Simulation summary

compound & case & theory & remark & isotropic hyperfine parameter a(⁶⁹Ga) [MHz] & b(⁶⁹Ga) (axial hf term, A∥ = a + 2b) [MHz] \\
\hline
alpha-GaN & defect pair of a substitutional Mn impurity at the Ga site and H in an interstitial position, charge +1, spin 2, about Cs symmetry, nucleus: Ga with 4 N at 1.93 to 1.95 Å, 3.32 Å from the atom with the most spin, mean of 2 alike & hybrid DFT (HSE06) & the isotropic part lacks core polarization & 17.9 & 1.24 \\